In4GaAs4N [I4/m] by GGA-PBEsol → formation enthalpy 0.1 eV/atom
NbMo3Se7Te [P1], scandium substituting for molybdenum (next to 5 Se and 1 Te), site fraction 1/6 by rev-vdW-DF2 → electronic density of states near the Fermi level (within about 0.4 eV) 0.601 states/eV per atom